{"formula": "Mg2C", "sg": "Fm-3m", "case": "+1% uniaxial strain along [111]", "xc": "GGA-PBEsol", "strain energy E_s [meV per atom]": 0.567, "uniaxial stress σ (positive in tension) [GPa]": 1.368}
{"formula": "MoCa2O5", "sg": "C2, no. 5", "case": "ε_biax = -2.25% in the (001) plane", "xc": "SevenNet-0 (machine-learned potential)", "strain energy E_s [meV per atom]": 5.331, "average of the two in-plane principal stresses (tension taken as positive) [GPa]": -2.452}
{"formula": "Bi2PbTe2Se2", "sg": "P2/m, no. 10", "case": "uniaxial strain ∥ [100]: +3%", "xc": "GFN1-xTB (tight binding)", "strain energy E_s [meV per atom]": 2.659, "uniaxial stress σ (positive in tension) [GPa]": 1.032}
{"formula": "stannite Cu2HgGeS4", "sg": "I-42m", "case": "+1% biaxial strain in the (100) plane", "xc": "LDA", "strain energy E_s [meV per atom]": 1.004, "average of the two in-plane principal stresses (tension taken as positive) [GPa]": 0.852}
{"formula": "Sc4La2As2S", "sg": "Cm, no. 8", "case": "ε_biax = -1.6% in the (001) plane", "xc": "PET-OMat-S (machine-learned potential)", "strain energy E_s [meV per atom]": 4.126, "average of the two in-plane principal stresses (tension taken as positive) [GPa]": -1.700}
{"formula": "CuCo4Se8", "sg": "F-43m, no. 216", "case": "uniaxially strained by +2.4% along [001], zero transverse strain", "xc": "PET-OMat-S (machine-learned potential)", "strain energy E_s [meV per atom]": 2.748, "uniaxial stress σ (positive in tension) [GPa]": 1.964}
{"formula": "Ga3InZn4Zr8", "sg": "Immm, no. 71", "case": "ε_biax = -4.5% in the (010) plane", "xc": "PET-OMAD-S (machine-learned potential)", "strain energy E_s [meV per atom]": 27.97, "average of the two in-plane principal stresses (tension taken as positive) [GPa]": -5.907}
{"formula": "LuCaLiF6", "sg": "P3, no. 143", "case": "uniaxial strain ∥ [1-100]: -0.8%", "xc": "GGA-PBEsol", "strain energy E_s [meV per atom]": 0.308, "uniaxial stress σ (positive in tension) [GPa]": -0.736}
{"formula": "Ti5Te4", "sg": "I4/m, no. 87", "case": "uniaxially strained by -3% along [110], zero transverse strain", "xc": "PET-MAD-S 1.6 (machine-learned potential)", "strain energy E_s [meV per atom]": 8.094, "uniaxial stress σ (positive in tension) [GPa]": -3.983}
{"formula": "Co2Ir3W", "sg": "C2/m, no. 12", "case": "uniaxial strain ∥ [001]: -0.75%", "xc": "MACE-MPA-0 (machine-learned potential)", "strain energy E_s [meV per atom]": 0.631, "uniaxial stress σ (positive in tension) [GPa]": -1.952}
{"formula": "ULa6O12", "sg": "R-3, no. 148", "case": "ε_biax = +1.5% in the (0001) plane", "xc": "GGA-PBEsol", "strain energy E_s [meV per atom]": 5.411, "average of the two in-plane principal stresses (tension taken as positive) [GPa]": 3.460}
{"formula": "InAlWO6", "sg": "P-31c", "case": "+2.4% biaxial strain in the (11-20) plane, other dimensions held", "xc": "r²SCAN", "strain energy E_s [meV per atom]": 14.51, "average of the two in-plane principal stresses (tension taken as positive) [GPa]": 8.797}
{"formula": "Ni5V", "sg": "Cmmm, no. 65", "case": "uniaxial strain ∥ [001]: +1.5%", "xc": "MEAM (force field)", "remark": "doubtful: it relaxed to a cell whose proportions differ from the given one's by over 8%", "strain energy E_s [meV per atom]": 2.353, "uniaxial stress σ (positive in tension) [GPa]": 3.775}
{"formula": "Ga2Ni4YLa", "sg": "P-6m2, no. 187", "case": "ε_biax = +1.2% in the (0001) plane", "xc": "SevenNet-0 (machine-learned potential)", "strain energy E_s [meV per atom]": 2.060, "average of the two in-plane principal stresses (tension taken as positive) [GPa]": 1.542}
{"formula": "36H-SiC", "sg": "P3m1", "case": "+1% biaxial strain in the (0001) plane", "xc": "PET-OMAD-S+D3(BJ) (machine-learned potential)", "strain energy E_s [meV per atom]": 3.670, "average of the two in-plane principal stresses (tension taken as positive) [GPa]": 5.663}
{"formula": "TaZrHfS6", "case": "freestanding sheet, +1.2% in-plane biaxial strain", "xc": "MACE-MPA-0 (machine-learned potential)", "strain energy E_s [meV per atom]": 3.255, "mean normal membrane stress (tension positive) [N/m]": 1.129}
{"formula": "ZnHg4SeTe4", "sg": "I-4m2, no. 119", "case": "ε_biax = -1% in the (001) plane", "xc": "r²SCAN", "strain energy E_s [meV per atom]": 0.943, "average of the two in-plane principal stresses (tension taken as positive) [GPa]": -0.445}
{"formula": "GaCu2AgTe4", "sg": "I-42m, no. 121", "case": "ε_biax = -1% in the (001) plane", "xc": "MACE-MPA-0 (machine-learned potential)", "strain energy E_s [meV per atom]": 0.749, "average of the two in-plane principal stresses (tension taken as positive) [GPa]": -0.415}
{"formula": "Ti2Si2O7", "sg": "C2/m, no. 12", "case": "uniaxially strained by +2.25% along [010], zero transverse strain", "xc": "MACE-MPA-0 (machine-learned potential)", "strain energy E_s [meV per atom]": 3.946, "uniaxial stress σ (positive in tension) [GPa]": 4.965}
{"formula": "Ag4WO5", "sg": "I4/m", "case": "+2% biaxial strain in the (001) plane", "xc": "PET-OMat-S (machine-learned potential)", "strain energy E_s [meV per atom]": 2.992, "average of the two in-plane principal stresses (tension taken as positive) [GPa]": 1.688}
{"formula": "TiRuRhAl", "sg": "F-43m", "case": "+1.2% biaxial strain in the (110) plane", "xc": "MS0", "strain energy E_s [meV per atom]": 5.143, "average of the two in-plane principal stresses (tension taken as positive) [GPa]": 5.229}
{"formula": "scheelite-type VScO4", "sg": "I41/a, no. 88", "case": "ε_biax = +1% in the (001) plane", "xc": "r²SCAN", "strain energy E_s [meV per atom]": 2.031, "average of the two in-plane principal stresses (tension taken as positive) [GPa]": 3.361}
{"formula": "PbBi2S4", "sg": "R-3m", "case": "-2% biaxial strain in the (0001) plane", "xc": "rev-vdW-DF2", "strain energy E_s [meV per atom]": 6.295, "average of the two in-plane principal stresses (tension taken as positive) [GPa]": -1.915}
{"formula": "AlInSb2", "sg": "R3m, no. 160", "case": "under biaxial strain of +2% in the (0001) plane, other dimensions fixed", "xc": "rev-vdW-DF2", "strain energy E_s [meV per atom]": 8.143, "average of the two in-plane principal stresses (tension taken as positive) [GPa]": 1.851}
{"formula": "ScBi3Sb2Te9", "sg": "P3m1", "case": "+0.5% uniaxial strain along [11-20]", "xc": "rev-vdW-DF2", "strain energy E_s [meV per atom]": 0.120, "uniaxial stress σ (positive in tension) [GPa]": 0.238}
{"formula": "cubic ZrBaO3", "case": "ε_biax = -1% in the (110) plane", "xc": "r²SCAN", "strain energy E_s [meV per atom]": 3.093, "average of the two in-plane principal stresses (tension taken as positive) [GPa]": -3.392}
{"formula": "Ir2Rh4Al3Ga3", "sg": "Pmmm", "case": "+0.8% uniaxial strain along [100]", "xc": "r²SCAN", "strain energy E_s [meV per atom]": 0.543, "uniaxial stress σ (positive in tension) [GPa]": 1.378}
{"formula": "Ga4AuAg2Sr", "sg": "I4/mmm, no. 139", "case": "uniaxially strained by +3.6% along [001], zero transverse strain", "xc": "r²SCAN", "remark": "doubtful", "strain energy E_s [meV per atom]": 6.640}
{"formula": "Rh2Ta", "sg": "Cmmm, no. 65", "case": "ε_biax = +1.5% in the (100) plane", "xc": "r²SCAN", "remark": "doubtful", "strain energy E_s [meV per atom]": 7.283}
{"formula": "Al2SeSCl2", "sg": "Pm, no. 6", "case": "uniaxial strain ∥ [010]: +2.4%", "xc": "PET-OMAD-S+D3(BJ) (machine-learned potential)", "strain energy E_s [meV per atom]": 2.831, "uniaxial stress σ (positive in tension) [GPa]": 1.573}
{"formula": "GaRuMnNb", "sg": "F-43m, no. 216", "case": "under biaxial strain of -4.5% in the (001) plane, other dimensions fixed", "xc": "MACE-MPA-0 (machine-learned potential)", "strain energy E_s [meV per atom]": 102.4, "average of the two in-plane principal stresses (tension taken as positive) [GPa]": -27.93}
{"formula": "Fe6GaGe", "sg": "P4/mmm", "case": "+3% biaxial strain in the (001) plane, other dimensions held", "xc": "SevenNet-0 (machine-learned potential)", "strain energy E_s [meV per atom]": 24.80, "average of the two in-plane principal stresses (tension taken as positive) [GPa]": 10.28}